compound; space group; theory; atomic volume [Å3/atom]
SrCaMnTiO6; Pma2; r2SCAN+U; 11